DFT results

We ran PET-OMAD-S (machine-learned potential) on Cs2SnCl2I2 [I4/mmm] and found that its average volume per atom is 41.1 Å3/atom.
We ran PBEsol on Nb4Zr3HfN4 [I4mm, No. 107] and found that its average volume per atom is 14.0 Å3/atom.